bismuth tantalate(110) surface [I41/amd], 5.3 Å film | PBE | E_vac − E_CBM 4.2 eV
rutile titanium dioxide(100) surface, 6.9 Å film | PBEsol | E_vac − E_CBM 5.7 eV [measured: TiO2 (rutile, P42/mnm): electron affinity 4 eV (single crystal, derived from Au barrier height, assuming effective mass 9 m0, Au Schottky barrier)]
Co2ZrSi2(100) surface [I4/mmm], 3.7 Å film | vdW-DF2 | E_vac − EF 4.5 eV
Cd3SeS2(110) surface [Cmc21], 18.8 Å film | HSE06@PBE | E_vac − E_CBM 4.4 eV
YScTa2O8 [P2], N atom occupying an O lattice site (N_O) (next to 1 Ta), 1 in 16 | PBE (remark: doubtful) | largest local magnetic moment (spin contribution) 0.502 Bohr magnetons
Pb2SnSe2Te(010) surface [Imm2], 6.2 Å film | PBE | E_vac − E_CBM 3.2 eV
PbCdS2 [Pmn21], (100) surface, 3.9 Å film | HSE06 | calculated Eg^dir 2.149 eV
Ru3Pt [Imm2], neutral Ru vacancy (next to 3 Pt and 9 Ru), 36-atom cell, Ru-rich | r2SCAN | energy of formation 1.7 eV
Zr3CN [R3c] | optB88-vdW | average volume per atom 15 Å³/atom
NiZnSe2 [R-3m] | LDA | calculated band gap Eg 0.0 eV
HfSiC2(11-20) surface [R3m], 6.6 Å film | PBE | E_vac − E_CBM 3.0 eV
CsPbBr2Cl [P4/mmm] | PBEsol (remark: doubtful) | one-third of the trace of the high-frequency dielectric tensor 4.099 | long-wavelength refractive index n∞ averaged over polarisation directions 2.025
Mg2ZnCd3O6 [Cm] | PBE | calculated band gap Eg 0.6 eV
ordered NaCl0.6I0.4(100) surface [C2/m], 6.1 Å film | HSE06@PBE | calculated band gap Eg 4.0 eV
CoNiCu [I4mm], (110) surface, 7.0 Å film | PBE | E_vac − EF 4.5 eV
RhPtCo3Al10 [Pm] | PBE | average DOS within approximately ±0.4 eV of the Fermi level 0.420 states/eV per atom